First-principles data

When LaSiGeNbO8 (I-4m2) is calculated with DFT-PBEsol, the elastic constant C$_{44}$ is 32.98 GPa, the maximum zone-centre vibrational frequency of the computational cell is 870.9 cm⁻¹, the mixing enthalpy with respect to I$\bar{4}$m2 LaSi$_2$NbO$_8$ and I$\bar{4}$m2 LaGe$_2$NbO$_8$ is 10.68 meV/atom, the polycrystalline Poisson's ratio ν (Hill average) is 0.360, the longitudinal wave velocity of the polycrystalline aggregate is 6.821 km s⁻¹ and the transverse elastic wave velocity in the polycrystal is 3.188 km s⁻¹.
We ran MACE-MPA-0 (machine-learned potential) on Ti2NbAl3 (P-3m1) and found that its elastic constant C$_{44}$ is 27.36 GPa.
When Bi1 Sb1 Se1 Te2 (R3m) is calculated with PET-MAD-S 1.6+D3(BJ) (machine-learned potential), the elastic constant C$_{44}$ is 21.65 GPa.
We ran PET-MAD-S 1.6 (machine-learned potential) on Au6 Cu1 (R$\bar{3}$m) and found that its elastic constant C$_{44}$ is 21.39 GPa.
We ran GFN1-xTB (tight binding) on N4 Pb1 Si2 (R3m) and found that its elastic constant C$_{44}$ is 113.0 GPa and its maximum zone-centre vibrational frequency of the computational cell is 746.8 cm⁻¹.
We ran SevenNet-0 (machine-learned potential) on F6 Pb2 Sr1 (P$\bar{3}$m1) and found that its elastic constant C$_{44}$ is 28.25 GPa, its maximum zone-centre vibrational frequency of the computational cell is 301.6 cm⁻¹, its polycrystalline Poisson's ratio ν (Hill average) is 0.312, its longitudinal wave velocity of the polycrystalline aggregate is 3.846 km s⁻¹, its transverse elastic wave velocity in the polycrystal is 2.011 km s⁻¹ and its Debye temperature from elastic constants is 257.7 K.
We ran SevenNet-l3i5+D3(BJ) (machine-learned potential) on Al1 In1 O3 (R3c) and found that its elastic constant C$_{44}$ is 89.84 GPa, its polycrystalline Poisson's ratio ν (Hill average) is 0.264, its longitudinal wave velocity of the polycrystalline aggregate is 7.051 km s⁻¹, its transverse elastic wave velocity in the polycrystal is 3.993 km s⁻¹ and its Debye temperature from elastic constants is 607.0 K.
When Cr1 Mo3 N4 (P$\bar{6}$m2) is calculated with PET-OMat-S (machine-learned potential), the elastic constant C$_{44}$ is 187.5 GPa, the polycrystalline Poisson's ratio ν (Hill average) is 0.254, the longitudinal wave velocity of the polycrystalline aggregate is 8.185 km s⁻¹, the transverse elastic wave velocity in the polycrystal is 4.698 km s⁻¹ and the Debye temperature from elastic constants is 730.6 K.
We ran PET-OMat-S (machine-learned potential) on C1 In2 Te1 (R3m) and found that its elastic constant C$_{44}$ is 5.73 GPa and its polycrystalline Poisson's ratio ν (Hill average) is 0.331.
We ran MACE-MPA-0 (machine-learned potential) on As2 Ga1 In2 P1 (P3m1) and found that its elastic constant C$_{44}$ is 21.91 GPa, its polycrystalline Poisson's ratio ν (Hill average) is 0.313, its Vickers hardness (empirical model) is 3.761 GPa, its longitudinal wave velocity of the polycrystalline aggregate is 4.286 km s⁻¹, its transverse elastic wave velocity in the polycrystal is 2.238 km s⁻¹ and its Debye temperature from elastic constants is 249.3 K.
We ran MACE-MPA-0 (machine-learned potential) on iron palladium (P6$_3$/mmc) and found that its elastic constant C$_{44}$ is 48.19 GPa, its polycrystalline Poisson's ratio ν (Hill average) is 0.333, its longitudinal wave velocity of the polycrystalline aggregate is 5.082 km s⁻¹, its transverse elastic wave velocity in the polycrystal is 2.541 km s⁻¹ and its Debye temperature from elastic constants is 351.2 K.
When Bi1 Ga1 In1 Sb1 (R3m) is calculated with PET-OMat-S (machine-learned potential), the elastic constant C$_{44}$ is 15.00 GPa.